Computed values

| crystal | space group | functional | unscreened plasma energy of the conduction electrons [eV] | smallest principal Drude plasma energy ħω_p [eV] | lowest-energy plasmon [eV] | −Re(ε)/Im(ε) at a wavelength of 633 nm | solar absorptivity of the opaque material [%] | T_lum (film thickness 10 nm) [%] |
|---|---|---|---|---|---|---|---|---|
| CaMgIn | P6_3/mmc | r²SCAN | 4.84 | 3.69 | 11.13 | 0.57 | 38 | 34 |